Q: What does DD-RSH-CAM give for a Ptᵢ center in wurtzite cadmium(II) sulfide (remark: a lower state may be missing; a charge may not be stable; this method missed its lab check on levels)?
A: The ZPL position for electron capture by a center of charge +1 is 1.62 eV, the lattice relaxation energy for electron capture by the +1 charge state is 0.43 eV, the mean energy of the phonons coupled to electron capture by a center of charge +1 is 30 meV, the lower bound to the Huang-Rhys S factor for electron capture at a centre in charge state +1 is 14.3, the classical electron capture barrier ΔE_b (initial charge +1) is 0.83 eV and the PL peak position for radiative electron capture by the +1 charge state is 1.19 eV.

Q: What does optB88-vdW//rev-vdW-DF2 give for the reaction CH3C(O)CHCCCH* → CH2C(O)CHCCCH* + H* on Rh(100) (remark: not checked against measurements)?
A: The surface reaction energy ΔE, each adsorbate in its own cell is -0.12 eV.

Task: estimate the rev-vdW-DF2 result for the band of the torsion of OH bonded to Si (mixed with the bend of SiH bonded to two N and O; the lower in wavenumber of 2 such; one mode per cell) at the reacting site after the step Hf-O-H* + SiH(NMe2)3 → Hf-O-SiH(NMe2)2* + HNMe2 (earlier: HfCl4 binds at O-H and loses Cl as HCl, then H2O replaces the grafted group's Cl with OH, releasing HCl (three times)) on SiO₂(101) (α-cristobalite, 4.9 single silanols/nm²) (1.6 nm² per periodic cell) (remark: not checked against measurements; the product may have lower forms).
Answer: IR intensity per cell with the field normal to the surface 3.9 km/mol

Q: What does r2SCAN+rVV10 give for an individual Al adatom on Cu(100) at +1.5% (tensile) in-plane biaxial strain?
A: The distance to the closest Cu atom at the energetically most favorable site is 2.42 Å, the height above the topmost atom of the clean surface at the most stable adsorption site is 1.60 Å, the Bader charge at the most stable site is 0.96 e and the absolute value of the Hirshfeld-projected spin moment on the adatom, most stable site is 0.00 μB.

Q: What does PBEsol on rescaled r2SCAN geometries give for orthorhombic zirconium disilicide (Cmcm, orthorhombic) (remark: not checked against measurements)?
A: The bulk Sharvin conductance per unit area in the [001] direction at 300 K is 0.377 ×10¹⁵ S/m².

Task: estimate the HSE06 ΔSCF on r2SCAN+rVV10 geometries result for an N atom (in C2H8NSi; bonded to 2 C and Si, and to Si of the surface) of reacted SiH3(NMe2) (split into C2H8NSi (on N and Si) and H (on Si)) on β-Si₃N₄ (0001) surface without adsorbates (surface coverage 0.67 nm⁻²) (remark: its lab check passed, but had no case like this; the surface is metastable, as it has a lower form; other products may be lower).
Answer: N 1s core ionization energy (relative to the vacuum level of the surface with no adsorbate, calibrated using one experimental peak) 406.28 eV and XPS chemical shift of N 1s from the substrate component 3.62 eV

Task: estimate the r2SCAN+rVV10 result for the band of the O-H stretch of hydrogen-bonded OH bonded to two Al (one mode per cell) at the reacting site before the step Ru(dmbd)(CO)3 → Ru(dmbd)(CO)2* + CO (dmbd = 2,3-dimethylbutadiene) on hydroxyl-covered (0001) face of alpha-Al₂O₃ with 15.3 bridged OH groups/nm² (1.4 nm² per periodic cell).
Answer: mean bond distance of the stretching bonds 0.973 Å, interatomic force constant along the bond axis, from the Cartesian Hessian 43.7 eV/Å² and H···O hydrogen bond distance 2.08 Å

Task: estimate the r2SCAN+rVV10 with PBEsol's Born charges and ε∞ result for TiO₂:Sr (rutile, 1 Sr_Ti + 1 V_O in 12 f.u.) (lowest in energy of the configurations sampled, zero-stress P1 structure, undistorted rutile axes a ≤ b, monodomain at 0 K with strain held fixed) (remark: this method missed its lab check; the rutile cell is probably only metastable; the rutile cell is partly reconstructed; the rutile cell can't hold a distortion that may lower it; the cell is polar, so this may be a frozen ferroelectric's response; undoped rutile TiO2 comes out much too soft).
Answer: secant permittivity along b between ±1 MV/cm 67.8, ΔP_b at 1 MV/cm (stiffer polarity) 5.81 μC/cm2, ESD at 1 MV/cm along b (stiffer bias polarity) 2.90 J/cm³, induced polarisation along the b axis at 1 MV/cm (softer polarity) 6.02 μC/cm2 and stored energy density U under an electric field of 1 MV/cm in the more polarizable sense along b 3.03 J/cm³

Q: What does RPBE give for a regular Si-O bond near the interface of amorphous SiO2 on β-Ga2O3(-201) (1.7 Å into the amorphous SiO2 from interface 1, total charge 0, reaction: Si-O + HF → Si-F + H-O) (remark: one path at one site in one model; the bonds that change differ from those named; an end point may not be fully relaxed; the top is that of the reactants' approach, before the bond breaks; the reactants have a lower arrangement; not checked against measurements)?
A: The forward activation energy is 0.84 eV.

Task: estimate the PBEsol on r2SCAN geometries result for Cr diffusion by exchange with a vacancy in tetragonal titanium trialuminide (I4/mmm, tetragonal) (starting from Cr_Al + V_Al, lowest-energy pair with Cr moved to the Ti site).
Answer: magnetic moment of the chromium atom in the minimum-energy configuration 1.45 μB

Q: What does DFT-r2SCAN give for Be on Ga's site in β-Ga2O3 (C2/m) (on the Ga site with 4 O neighbours at a mean 1.84 Å, net spin 1 μB at charge 0 and 0 μB at charge -1) (remark: such barriers missed their lab check, and real ones can be far lower)?
A: The E_b,n (classical, CC diagram, q = 0 before capture) is 0.35 eV.

Q: What does HSE06 ΔSCF give for an O atom (bonded to 2 Si at 1.65 to 1.66 Å with an angle of 142°; 2.1 Å from the defect's centre; 0.1 Å into the Si0.5Ge0.5 from the Si0.5Ge0.5/SiO2 interface at the channel's upper face) at a Si dangling bond (backed by one Ge, one O and one Si) with added F (charge 0; 0.2 Å into the Si0.5Ge0.5 from the Si0.5Ge0.5/SiO2 interface at the channel's upper face) in a stack of HfO₂/SiO₂ bilayer on (001)-oriented Si₀.₅Ge₀.₅ epitaxially strained to the Si lattice (remark: atoms' shifts narrowly missed their lab check; one small model of the interface; the alloy is an ordered stand-in; includes this model's interface dipole)?
A: The E_B(O 1s) − mean E_B(O 1s, interior of defect-free a-SiO₂ on the upper channel face) is -0.86 eV.